First-principles data

Crystal  Symmetry  System  Functional  Remark  Result  measured
manganese cobalt sulfide (MnCoS)  P4̄3m, #215  -  SCAN  doubtful: it includes the strain energy of another functional's geometry  energy relative to the F4̄3m ordering 195.3 meV/atom  -
TlAlPAs  P3m1, #156  on the lattice of InAlPAs  DFT-PBEsol  without LO-TO splitting  maximum zone-center phonon frequency (no LO-TO splitting) 391 1/cm  -
europium iron carbide (Eu₃FeC₃)  P6₃/m, #176  -  PBE+U  -  a 7.785 angstrom; cell parameter along the c axis 5.266 angstrom  -
β-niobium subnitride  -  -3.6% biaxial strain in the (0001) plane  DFT (LDA)  -  a 5.048 angstrom; cell parameter along the c axis 5.089 angstrom; crystal density 8.865 g/cm³; mean nearest-neighbour distance 2.108 angstrom; min. N–1NN distance 2.106 angstrom; longest N bond length in the first coordination shell 2.114 angstrom  unstrained Nb2N (hexagonal, P63/mmc): density = 8.31 g/cm³ (theoretical (X-ray) density); unstrained Nb2N (β, P-31m): a = 5.267, c = 4.988 Å